Computed values

RPBE against the same mixture relaxed again run on BaNiGeO [P4/nmm, #129], compare: mixture finished: ΔE_RPBE vs. competing-phase mixture = 57 meV atom⁻¹
RPBE against the same mixture run on Na2Si(PO4)2 [P-3, #147], compare: mixture finished: ΔE_RPBE vs. competing-phase mixture = 81 meV atom⁻¹
RPBE against the same mixture relaxed again run on Al2Si2O7 [P21/c, #14], compare: mixture finished: ΔE_RPBE vs. competing-phase mixture = 72 meV atom⁻¹
RPBE against the same mixture relaxed again run on SrCu2O2 [I41/amd, #141], compare: mixture finished: ΔE_RPBE vs. competing-phase mixture = -12 meV atom⁻¹
RPBE against the same mixture relaxed again run on CoMn3MoN5 [P63mc, #186], compare: mixture finished: ΔE_RPBE vs. competing-phase mixture = 80 meV atom⁻¹